Calculated properties

r²SCAN run on TiSi (Pnma), interstitial P, another low site, P next to 4 Ti and 2 Si, 1.85 Å from the nearest ideal Ti site finished: vibrational energy ħω of P in the fixed host (lowest of three modes) = 34 meV, vibrational energy ħω of P in the fixed host (middle of three modes) = 51 meV, vibrational energy ħω of P in the fixed host (highest of three modes) = 63 meV